[DFT-PBEsol] ZrTiSi2Ge2 (space group P2, monoclinic), W atom occupying a Zr lattice site (next to 6 Ge and 4 Si), 1 out of 4: substitutional energy = 1.21 eV
[HSE06@PBE] TlYS2(11-20) (space group R-3m, rhombohedral), d_slab = 4.0 Å: VBM depth below vacuum = 6.03 eV
[DFT-PBE] Al5GaSe3S3, sheet (remark: doubtful): CBM effective mass = 0.52 m₀
[DFT-PBEsol] Y2AuCuSb4 (space group P-4m2, tetragonal), neutral Y-on-Cu antisite, vs. pure elements, 32 atoms/cell: defect formation enthalpy ΔH_f = -0.57 eV
[PET-OMat-S (machine-learned potential)] ScGaAl2O6 (space group R3, rhombohedral), neutral Ga-on-Sc antisite, vs. pure elements, 40 atoms/cell: defect formation enthalpy ΔH_f = 4.13 eV
[DFT (LDA)] Pb2SSe (space group P4mm), (110) surface, 12.3 Å film: conduction band minimum below the vacuum level = 3.58 eV
[r2SCAN+D3(BJ)] SnO2 (space group P-3m1, trigonal), atomically thin sheet, 3-layer: theoretical lowest direct bandgap = 2.800 eV; vs experimental value: SnO2 (P42/mnm): band gap 3.5 eV (n-type electrode)
[PBE+D3(BJ)] SnTiS4 (space group P-3m1), As substituting for S (next to 3 Ti), 6.25% As (remark: doubtful): total spin magnetic moment of the cell = 0.078 μ_B, maximum site-projected spin moment = 0.014 μ_B
[DFT-r2SCAN] CsGeI3 (space group R3m, rhombohedral), neutral Cs vacancy, vs. pure elements, 45 atoms/cell: defect formation enthalpy ΔH_f = 4.06 eV
[DFT-PBE] Li2BiAsO6 (space group R3, rhombohedral), neutral Li-on-As antisite, 40-atom supercell: theoretical largest energy gap near the Fermi level = 0.727 eV, theoretical HOMO-LUMO gap = 0.000 eV
[DFT-PBEsol] Si4GeC3 (space group Cmm2, orthorhombic), ε_biaxial = -3%, strain plane (110) in the ordered-cell basis (remark: doubtful): average DOS within approximately ±0.4 eV of the Fermi level = 0.133 states/eV per atom
[DFT-PBE] PdNiTe4 (space group C2/m, monoclinic): volume = 24.1 A^3/atom